Computed values

Compound; Case; Method; Remark; Log10 of the rate constant in s⁻¹ (200 °C); Log10 of the rate constant in s⁻¹ (300 °C); Log10 of the rate constant in s⁻¹ (400 °C)
subsurface N migration toward the (100) surface of Rh; surface coverage of 10.4 N atoms per nm², 6 per supercell, most weakly adsorbed atom going from its most favorable site no deeper than 2.15 Å to its most favorable surface site, the rest left on the surface; BEEF-vdW + harmonic transition-state theory on rescaled rev-vdW-DF2 geometries and vibrations; "not checked against measurements; a whole plane shifted sideways, so it may depend on the slab's size; metastable, as a structure with one of the layer's atoms under the surface lies lower; a lower route may have been missed"; 8.9; 9.7; 10.2